Simulation summary

According to r²SCAN, Pb₃ZrO₆ (R3) has an ion-clamped dielectric constant of 5.95, a wavenumber of the lowest optical phonon at the Γ point of 53 cm-1, a highest zone-centre vibrational frequency including the LO shift of 712 cm-1 and an average frequency of the IR-active modes of 74 cm-1.
At the r²SCAN level, PaO(IO₄) (P2₁) shows an ion-clamped dielectric constant of 5.32, a wavenumber of the lowest optical phonon at the Γ point of 54 cm-1, a highest zone-centre vibrational frequency including the LO shift of 802 cm-1, an average frequency of the IR-active modes of 112 cm-1 and an ionic part of the dielectric constant (εs − ε∞) of 34.0.
According to r²SCAN, sodium aluminum sulfate (P-3) has an ion-clamped dielectric constant of 2.42, a lowest optical phonon frequency of -18 cm-1 and a highest zone-centre vibrational frequency including the LO shift of 1317 cm-1.
According to r²SCAN, Cs₄CaMg₃F₁₂ (R-3m) has an ion-clamped dielectric constant of 2.22, a wavenumber of the lowest optical phonon at the Γ point of 63 cm-1 and a highest zone-centre vibrational frequency including the LO shift of 550 cm-1.